Simulation summary

formula	symmetry	system	theory	remark	result
bare Si(100), with buckled dimers (p(2×2))	-	recoil ejection of Si from the surface, kick along the outward normal to the Si atom, which has 4 Si-Si bonds to the surface and lies 1.46 Å below the highest atom, 1.18 nm² cell at 0 K	DFT-r2SCAN	this method missed its lab check on differences between elements' cohesive energies	unrelaxed removal energy of neutral Si (all atoms fixed) 8.08 eV
H₂Se on an otherwise clean Ir(111) surface	-	coverage 0.98 per nm², intact	r²SCAN+rVV10	this method missed its lab check; at best metastable, as a reacted form is lower in r2SCAN+rVV10	adsorption energy, defined as E(adsorbate/surface) − E(surface) − E(free adsorbate) -1.27 eV
one H2 molecule on free-standing graphene with a six-atom hole (one ring) whose 6 rim atoms are replaced by O	-	at the transition state for passing through	r²SCAN+rVV10	within the noise	harmonic wavenumber of the guest with the sheet held still (5th highest mode, negative if imaginary) -99 cm-1
the reaction Mo(NH2)(Cp)* → MoCp(NH)* + H* on Mo/N-terminated β-Mo2N(001)	-	-	rev-vdW-DF2	this method missed its lab check	activation barrier relative to the adsorbed reactant 0.96 eV
amorphous indium gallium zinc oxide with an atomic ratio of In:Ga:Zn = 2:1:3	-	O atom (bonded to 1 In and 3 Zn; 3.72 Å from the defect) at an O vacancy holding two H (charge +2; as one H on metal and a hydroxyl; the missing O was bonded to 1 In and 2 Zn; nearest metals Zn at 1.9 Å, In at 2.2 Å, Zn at 2.4 Å, In at 3.1 Å and Zn at 3.6 Å)	DFT-r2SCAN	such values missed their lab check; a learned potential made the glass	¹⁷O quadrupole coupling C_Q (eQV_zz/h) 4.35 MHz; η (EFG) 0.48
a shorted capacitor of polar (Pca21) ZrO2 (111) between Mo-ended MoN(0001) electrodes	-	6 cation planes thick, NiAs-type MoN strained to fit the film, abrupt single-domain model, polarization counted from cubic fluorite, planes counted from the interface that the polarization points away from	r²SCAN+rVV10	not checked against measurements; the film became distorted at an interface	out-of-plane polar off-centering of cations relative to anions in cation plane 1 0.16 angstrom; out-of-plane polar off-centering of cations relative to anions in cation plane 2 0.16 angstrom; out-of-plane polar off-centering of cations relative to anions in cation plane 3 0.15 angstrom; out-of-plane polar off-centering of cations relative to anions in cation plane 4 0.15 angstrom; out-of-plane polar off-centering of cations relative to anions in cation plane 5 0.15 angstrom; out-of-plane polar off-centering of cations relative to anions in cation plane 6 0.10 angstrom
gas-phase DEA channel CH₂CHO + e⁻ → HCO + CH₂⁻	-	parent molecule: vinoxy radical	CCSD(T)//ωB97X-D3(BJ)	not checked against measurements	reaction threshold energy from thermochemistry at 0 K 3.55 eV
α-cristobalite SiO₂(101) surface with 4.9 single silanol groups per nm²	-	band of the Mo-Cl stretch of Cl bonded to Mo (mixed with the skeletal bend at Mo bonded to three Cl and two O; one mode per cell) at the reacting site after the step O-MoCl4* + H2O → O-MoCl3(OH)* + HCl (earlier: MoCl5 binds at O-H and loses Cl as HCl), 1.6 nm² cell	rev-vdW-DF2	the product may have lower forms	mean bond distance of the stretching bonds 2.273 angstrom
ruthenium aluminide	Pm-3m	free-standing (100) slab, 1.94 nm thick,, 13 atomic layers, both faces Al-terminated	RPBE on rescaled r²SCAN geometries	-	density of states at the Fermi level 0.682 states/(eV atom)
the reaction Ru(dmbd)(CO)2* → Ru(CO)2* + dmbd* on Ru(10-11)	-	dmbd: 2,3-dimethylbutadiene	RPBE//rev-vdW-DF2	this method puts whole depositions too far uphill	ΔE of reaction with adsorbates at infinite separation -0.16 eV
In-doped Si₃Ge (P-4m2, 1.56% of Ge sites substituted, 1.9×10²⁰ cm⁻³)	-	ordered alloy, periodic array of neutral dopants, at the undoped r2SCAN lattice, no spin-orbit coupling	LAK on r²SCAN geometries	the same calculation in HSE06 missed its lab check	rigid-band c-axis hole optical mass of the dopant-free host at the same carrier concentration 0.326 m_0; hole optical effective mass perpendicular to c from the rigid bands of the pristine host at equal carrier density 0.330 m_0
the aqueous cleavage of the Si-N bond of Si(NH2)2F-NHSiH3 (a cluster model of silicon nitride) by HF2⁻ with NH4⁺	-	3 further explicit waters, etchant at 1 mol/L, its parts already together, associative path	ωB97M-V/C-PCM//B3LYP-D4	this method missed its lab check; the change with temperature is unreliable; probably overstates the barrier, as another protonated group would leave first; another path, with a much lower barrier, may be taken instead; ωB97M-V's Si-N barriers are far below those from measured etch rates	log10 of the per-bond transition state theory rate in s⁻¹ at 80 °C with 1 M preformed etchant complex 3.6